DFT results

[HSE06] rhombohedral BaTiO3 (R3m), C on O's site (remark: this charge state isn't settled): C–O nearest-neighbour bond length for charge +6 = 1.27 Å, magnitude of the C displacement from its lattice site for defect charge +6 = 2.97 Å, C–O nearest-neighbour bond length for charge +4 = 1.27 Å, magnitude of the C displacement from its lattice site for defect charge +4 = 0.93 Å, C–O nearest-neighbour bond length for charge +1 = 1.37 Å, magnitude of the C displacement from its lattice site for defect charge +1 = 0.29 Å
[DD-RSH-CAM] Pb2ZrTiO6 (R3m, no. 160), C_O, at the 9b position, nearest neighbors 1 Zr, 1 Ti and 1 Pb, mean distance 2.19 Å: C–O nearest-neighbour bond length for charge +6 = 1.26 Å, magnitude of the C displacement from its lattice site for defect charge +6 = 2.11 Å, C–O nearest-neighbour bond length for charge +4 = 1.26 Å, magnitude of the C displacement from its lattice site for defect charge +4 = 1.26 Å, C–Ti nearest-neighbour bond length for charge -2 = 1.99 Å, magnitude of the C displacement from its lattice site for defect charge -2 = 0.10 Å